Simulation summary

According to DFT (r2SCAN), hexagonal Ta7BiO19 (P-6c2) has a net moment of 0.0 μB/atom.
At the DFT (r2SCAN) level, the (1 1 -2) surface of eta6-Sn4Cu5 (C2) shows a surface energy of 0.9 J/m2.
According to r2SCAN, against HSE06's band edges, Tc substituting for Bi in orthorhombic V2Bi24O41 (P222) has a defect's donor level, below the conduction-band bottom of 0.60 eV and a defect's deepest level, from the nearer band edge of 1.02 eV.
At the r2SCAN+U, scaled to measurement level, rhombohedral ScCoCa3O6 (R-3c) shows an energy of Mn²⁺'s emission from r2SCAN+U of 2.17 eV.
According to hybrid DFT (HSE06), AgMg2GaSe4 (I-42m) has a calculated least direct gap of 2.53 eV and a calculated band gap with spin-orbit coupling of 2.44 eV.
At the PBE0 level, triclinic Hf7MgSrO16 (P1) shows an electronic permittivity of 3.94, a lowest optical vibration at Γ of 83 cm⁻¹ and a highest vibration at Γ, with the longitudinal shift of 819 cm⁻¹.
According to r2SCAN+rVV10, rhombohedral Bi4In4CdS (R3m) has a volume of 35 Å³/atom.
At the r2SCAN+rVV10 level, trigonal Dy3TeSe2 (P-3m1) shows a density of 8.58 g/cm³ and a states at Fermi level of 0.474 per eV per atom.
At the r2SCAN+rVV10 level, the (3 1 0) surface of β-Mn-type Al2Mo3C shows a surface energy of 2.7 J/m2.
At the DFT (r2SCAN) level, cubic Cr2Al3Y3O12 (Ia-3d) (remark: the magnetic order is undecided) shows a net moment of 0.3 μB/atom.
According to DFT (r2SCAN), the (101) surface of CaMgO2 (Pnma) has a surface energy of 1.5 J/m2.
According to HSE06, as a correction to r2SCAN+U, the (0001) surface of O3-nickel(IV) oxide (against: GaAs) has an ionisation energy by HSE06 of 9.58 eV and an electron affinity by HSE06 of 6.86 eV.
According to DFT (r2SCAN), the (1 0 0) surface of cubic MgKBO3 (P213) has a surface energy of 0.8 J/m2.
According to G0W0 from r2SCAN (with r2SCAN's spin-orbit coupling added), orthorhombic GaBaF5 (P212121) has a calculated least direct gap by G0W0 with spin-orbit coupling of 10.71 eV and a calculated excess of the least direct gap over the band gap by G0W0 with spin-orbit coupling of 0.00 eV.
According to DFT (r2SCAN), the (3 1 -1) surface of monoclinic Sc5S7 (C2/m) (remark: on (31−1), N next to Sc, H to S) has a barrier to splitting gaseous NH3 in r2SCAN of 0.69 eV, a barrier to splitting adsorbed NH3 in r2SCAN of 1.85 eV, a transition-state energy for splitting NH3 in r2SCAN of 0.685 eV and an energy of NH3's fragments side by side in r2SCAN of 0.46 eV.
According to DFT (r2SCAN), hexagonal VZr27Te26 (P-6m2) has a shear modulus of 55 GPa and a Young's modulus of 138 GPa.
At the DFT (r2SCAN) level, Ag2CoO5 (C2/c) shows a net moment of 0.0 μB/atom.
According to r2SCAN+rVV10, hexagonal In4Lu5 (P63/mcm) has an elongation of the equilibrium shape of 1, a flatness of the equilibrium shape of 1.08, a share of the equilibrium shape on its main form of face of 23 %, a mean surface energy of the equilibrium shape of 1.35 J/m², a formation energy of a 5 nm particle of -0.236 eV per atom and a sphericity of the equilibrium shape of 0.98.
According to r2SCAN+U, orthorhombic iron(III) phosphate (Pbca) has a density of 2.63 g/cm³ and an energy above competing phases of 30 meV/atom. Experiment gives it a density of 2.663 g/cm³ (ζ, crystal structure).
At the DFT (r2SCAN) level, rhombohedral Zr2RbSb3O12 (R-3c) shows a net moment of 0.0 μB/atom.
At the r2SCAN+rVV10 level, monoclinic MoNb3Se8 (Pm) shows an energy of formation of -0.9 eV/atom.
At the r2SCAN+rVV10 level, rhombohedral Ag3SmTe3 (R-3) shows a density of 7.40 g/cm³ and an energy above competing phases of 9 meV/atom.
According to r2SCAN+rVV10, Ga2SbP (R3m) has a mean surface energy of the equilibrium shape of 0.70 J/m², a share of the equilibrium shape on its main form of face of 46 %, a flatness of the equilibrium shape of 1, an elongation of the equilibrium shape of 1.12, a sphericity of the equilibrium shape of 0.93 and a formation energy of a 5 nm particle of -0.135 eV per atom.
According to DFT (r2SCAN), rhombohedral Ga2Mg3S6 (R3) has a shear modulus of 21 GPa and a Young's modulus of 53 GPa.